Calculated properties

indium aluminum nitride InAl3N4 (No. 156), (11-20) slab, 8.0 Å film | r2SCAN+D4 (remark: doubtful: it includes the strain energy of another functional's geometry) | surface energy γ 2.03 J m-2
palladium nickel silicide PdNiSi (No. 38), (010) slab, 22.5 Å film | PBEsol | surface energy γ 1.79 J m-2
Al2CTe (R3m), (11-20) surface, 9.1 Å film | r2SCAN+SOC (remark: doubtful: it includes the strain energy of another functional's geometry) | surface energy γ 0.43 J m-2
W2Mo intermetallic (No. 139), (001) slab, 4.7 Å film | MACE-MPA-0 (machine-learned potential) | surface energy γ 4.00 J m-2
half-Heusler YPtSb(110) slab, 6.9 Å film | PBE | surface energy γ 1.12 J m-2
lanthanum manganese ruthenium silicide LaMnRuSi2 (No. 119), (100) slab, 4.1 Å film | PBEsol | surface energy γ 1.96 J m-2
scandium gallium aluminum phosphide ScGaAl2P4 (No. 123), (110) slab, 12.9 Å film | r2SCAN+rVV10 | surface energy γ 0.76 J m-2
strontium cadmium tin hydride SrCdSnH2 (No. 156), (11-20) slab, 7.1 Å film | LDA (remark: doubtful: it includes the strain energy of another functional's geometry) | surface energy γ 0.71 J m-2